Calculated properties

trigonal AsGeInS [P3m1] by r²SCAN and r²SCAN+rVV10 → static dielectric constant 10.8
Zn2SnGeN4 [Pmn21] by DFT (r2SCAN) → static dielectric constant 11.1